| compound | symmetry | system | functional | remark | result |
|---|---|---|---|---|---|
| a-In–Ga–Zn–O with cation ratio In:Ga:Zn = 3:1:2 | - | In atom (bonded to 5 O at 2.04 to 2.32 Å), quenched sample no. 5, free of defects | HSE06 on r²SCAN geometries | such values missed their lab check, which had only other elements; a learned potential made the glass; the sign means little, as η is near 1 | ¹¹⁵In quadrupole coupling C_Q (eQV_zz/h) -136 MHz |
| bond cleavage in gaseous RuOBr⁻ yielding RuBr⁻ and a neutral O atom | - | - | ωB97M-V//ωB97X-D3(BJ) | not checked against measurements | dissociation energy (T = 0 K) 5.62 eV |
| imidazole adsorbed on dried amorphous SiO2, with strained, exposed Si and 1.4 free OH per nm² | - | coverage 0.69 per nm², intact | ωB97M-V//r²SCAN+rVV10 | the same calculation in r2SCAN+rVV10 missed its lab check; one small patch, and a learned potential made the glass; the surface is metastable, as it has a lower form | adsorbate binding energy Eb (more negative = stronger binding) -1.97 eV |
| Si(100)-(2×1):H,OH with one of each on every dimer and all OH along the same edge of the row | - | surface O atom (bonded to H and Si; level with the surface's top heavy atom; one of 4 alike) | HSE06 ΔSCF on r²SCAN+rVV10 geometries | - | binding energy Eb of the oxygen 1s level with respect to the vacuum level on a scale anchored to one measured peak 536.57 eV |
| amorphous InGaZnO4 | - | O atom (bonded to 1 Ga and 2 Zn; 2.55 Å from the defect) at interstitial H (charge -1; as H on metal; nearest metals Zn at 1.7 Å, Zn at 1.7 Å, Zn at 2.6 Å, Zn at 2.8 Å and Zn at 3.3 Å) | DFT-r2SCAN | not checked against measurements; a learned potential made the glass; usually not the lowest form at this charge; includes a lasting rearrangement of the glass; without the cell's charged background, about 0.2 eV higher per unit of positive charge; with the core hole its sign may differ | O 1s XPS binding energy shift (initial-state approximation) referenced to the mean of all O sites in the defect-free film -0.41 eV; initial-state O 1s core-level binding energy shift relative to the same atom in the defect-free structure -0.20 eV |
| stack of MoSe2, MoSe2 and WSe2 (bottom to top) in AbA BcB CbC stacking | - | bottom-up stacking notation, uppercase anions, strained into a commensurate 1×1 cell | r²SCAN+rVV10 | not checked against measurements | van der Waals gap between the facing atomic planes of layers 1 and 2 from the bottom 3.250 Å; van der Waals gap between the facing atomic planes of layers 2 and 3 from the bottom 3.256 Å |
| diamond-cubic Ge | Fd-3m | C on Ge's site next to a vacancy of Ge, net spin 0 μB at charge 0 and 1 μB at charge -1 | DD-r²SCAN | the spin is unsure; may be a broken-symmetry spin state; such values missed their lab check | accepting-mode phonon energy ħΩ for charge state 0, along the 0/-1 configuration coordinate 10 meV; lattice relaxation energy in charge state -1, starting from the relaxed structure of charge state 0 0.06 eV; dimensionless Huang–Rhys coupling constant S for the defect relaxing in charge state -1 from its charge 0 geometry 5.3; accepting-mode phonon energy ħΩ for charge state -1, along the 0/-1 configuration coordinate 12 meV |
| fluorinated α-Al2O3(0001), with 5.1 terminal F and 5.1 bridging F per nm² | - | etch step *AlF2 + HF(g) → *AlF2-F + H (on 1 O) (HF splitting its H-F bond), A_cell = 1.37 nm² | r²SCAN+rVV10 | - | ΔZPE‡ (relative to the adsorbed state) -0.02 eV; zero-point energy difference, transition state minus isolated reactants 0.05 eV; ZPE correction to E_ads (before reaction) 0.07 eV |
| S-doped puckered SnS monolayer, S on the Sn sublattice, free-standing | - | - | r²SCAN+rVV10 | the same atoms are lower as another defect; one charge is never the lowest in HSE06 (negative U); an unsure charge correction; such values missed their lab check | ε(2-/-) − Ev 0.80 eV; Ec − ε(2-/-) 1.07 eV; (-1/-2) transition level referenced to vacuum -4.15 eV |
| gaseous Me2S | - | name: dimethyl sulfide | ωB97M-V without VV10//ωB97X-D3(BJ) | - | total dipole moment 1.55 D |
| bare Cu2O(111) surface | - | surface Cu atom (bonded to O; 2.8 Å below the adsorbate-free surface's top heavy atom) beside the adsorbed product of the step HfCl4 → HfCl3* + Cl*, areal coverage of 0.81 per square nanometer | r²SCAN on r²SCAN+rVV10 geometries | another termination may be more stable; the surface is metastable, as it has a lower form; the product may have lower forms; less sure, as electrons probably drifted into a level that the hole pulls down | Bader atomic charge q(Cu) in the core-hole final state, hole charge counted 0.73 e |
| loss of Cl⁻ from gaseous GaCl(NH2)⁻ to give Ga(NH2) | - | - | ωB97M-V//ωB97X-D3(BJ) | not checked against measurements | dissociation energy (T = 0 K) 1.13 eV |
| CH2CHCCH adsorbed on Al/Co-terminated CoAl(110) | - | - | detailed balance with unit sticking on RPBE//rev-vdW-DF2 | the same calculation in rev-vdW-DF2 missed its lab check on binding energies | log10 of the rate constant for desorption in s⁻¹ at 200 °C -0.1; log10 of the rate constant for desorption in s⁻¹ at 300 °C 3.3; log10 of the rate constant for desorption in s⁻¹ at 400 °C 5.7 |
| monoclinic hafnia | - | substitutional Cr impurity at the Hf site (Cr_Hf), charge +1, spin 1/2, about C1 symmetry, nucleus: O with 1 Cr at 1.64 Å and 2 Hf at 2.40 to 2.52 Å, 1.64 Å from the atom with the most spin | PBEsol on HSE06 geometries | - | isotropic hyperfine interaction with the oxygen-17 nucleus 5.20 MHz; ¹⁷O dipolar hyperfine coupling T (A∥ = a_iso + 2T) -4.51 MHz; CQ(¹⁷O) 0.82 MHz; net spin within the atom's Voronoi cell -0.087 electrons |
| a-In–Ga–Zn–O with cation ratio In:Ga:Zn = 1:1:2 | - | O atom (bonded to 2 In, 1 Ga and 1 Zn; 3.99 Å from the defect) at interstitial H (charge +1; as a hydroxyl; nearest metals Zn at 2.5 Å, Zn at 2.6 Å, Zn at 2.6 Å, Zn at 2.9 Å and Zn at 3.0 Å) | LAK on r²SCAN geometries | such values missed their lab check; a learned potential made the glass; includes a lasting rearrangement of the glass | ¹⁷O NMR quadrupolar coupling parameter C_Q 2.19 MHz |
| first transition state in the aqueous cleavage of the Si-Si bond of Si(SiH3)F2-SiH3 (a cluster model of silicon) by water (helped by F⁻) | - | 3 further explicit waters, etchant at 1 mol/L, associative path; at this point: Si-O forms and 2 H transfers | B3LYP-D4/C-PCM | - | Si(central)–Si(leaving) bond length 2.355 Å; imag. freq. (abs. value) 675 cm-1; forming Si–O bond distance 1.931 Å; angle between the incoming and leaving groups at the reaction center 91 deg |
| bare Cu(111) | - | reaction Hthd → thd* + H* (by O-H scission; Hthd = 2,2,6,6-tetramethyl-3,5-heptanedione (enol)), 1.48 nm² cell, gas at 10 Pa | transition-state theory on rev-vdW-DF2//r²SCAN+rVV10 | this method missed its lab check on sticking probabilities | Ea(from adsorbed state, 250 °C) in the Arrhenius rate law 0.98 eV; log10 k_fwd (k_fwd in s⁻¹, adsorbed reactant) at 250 °C 3.8; log10(k_−1/s⁻¹) for the reverse step at 250 °C 4.6; decadic logarithm of the reaction probability per incident molecule at 250 °C -7.3 |
| an O vacancy near the interface of amorphous ZrO2 on amorphous Al2O3 | - | 5.7 Å into the amorphous ZrO2 from interface 1, at a site bonded to 3 Zr | DFT-HSE06 | one site in one model | net magnetic moment (spin only) in charge state +2 0.00 Bohr magnetons; minimum zirconium–zirconium separation across the vacancy in the +2 charge state 3.87 Å |
| titanium monocarbide (TiC) | #225 | Cu in an interstitial position (Cu_i) | RPBE on r²SCAN geometries | not checked against measurements; it pushes an atom of C off its site | heat of solution of Cu from bulk copper 5.29 eV |
| gaseous B(OH) | - | name: hydroxoboron | binary-encounter-Bethe (BEB) theory on Hartree-Fock orbitals with an ωB97M-V threshold | not checked against measurements | σ_ion (total, electron impact, 70 eV) 3.62 Å²; σ_ion (total, electron impact, 100 eV) 3.56 Å²; σ_ion (total, electron impact, 200 eV) 2.89 Å²; σ_ion (total, electron impact, 500 eV) 1.74 Å²; σ_ion (total, electron impact, 1000 eV) 1.07 Å² |
| CdI2-type hafnium disulphide | - | substitutional Cr impurity at the Hf site (Cr_Hf) | r²SCAN+rVV10 | - | N_unpaired (q = -1) 3; local magnetic moment on the Cr atom in charge state -1, within its PAW sphere 2.73 Bohr magnetons |
| bond cleavage in gaseous GeH3I⁻ yielding GeH3⁻ and a neutral I atom | - | - | ωB97M-V//ωB97X-D3(BJ) | not checked against measurements | dissociation energy (T = 0 K) 1.82 eV |
| amorphous In-Ga oxide (In:Ga = 1:1) | - | O atom (bonded to 3 In and 1 Ga; 3.93 Å from the defect) at an O vacancy holding one H (charge -1; as H on metal; the missing O was bonded to 3 In; nearest metals In at 1.7 Å, In at 1.9 Å, In at 2.4 Å, Ga at 3.4 Å and In at 3.4 Å) | HSE06 on r²SCAN geometries | such values missed their lab check; a learned potential made the glass; metals trap two of the electrons, and in HSE06 such forms are almost never as stable as charge +1 | ¹⁷O NMR quadrupolar coupling parameter C_Q -3.75 MHz |
| NH2 on the (10-15) surface of ruthenium | - | - | rev-vdW-DF2 | this method missed its lab check | formation energy relative to NH3(g) and H2(g) -1.28 eV |